r2SCAN gives TiScCN in P4/mmm a formation energy per atom of -1.48 eV per atom.

r2SCAN predicts that Ga11Cs27Te10 in P3 has a formation energy per atom of -0.80 eV per atom.

r2SCAN gives NaSiB3 in R-3m a formation energy per atom of -0.15 eV per atom.

r2SCAN predicts that Ir2AlO6 in P2_1/c has a formation energy per atom of -1.57 eV per atom.

r2SCAN+rVV10 predicts that α-silver antimony sulfide in C2/c has a formation energy per atom of -0.26 eV per atom. Measurements on AgSbS2 (phase not stated) find a formation enthalpy of -0.267 eV/atom (298 K, EMF).

r2SCAN+U predicts that ReVO6 in R3 has a formation energy per atom of -1.97 eV per atom.

r2SCAN+rVV10 gives AlP6N11 in C2/m a formation energy per atom of -0.65 eV per atom.

r2SCAN gives Li4Ho5Ni4Ge6 in P4/mbm a formation energy per atom of -0.60 eV per atom.

LAK gives Al3Mg18Ca20Ba20P39 in Cm a formation energy per atom of -1.17 eV per atom.

r2SCANh gives CuPt-ordered Ga0.5Al0.5As a formation energy per atom of -0.57 eV per atom.

PBEsol predicts that V3B8 in P6/mmm has a formation energy per atom of -0.59 eV per atom.

r2SCAN predicts that Ti7Pd11In2 in P4/mmm has a formation energy per atom of -0.58 eV per atom.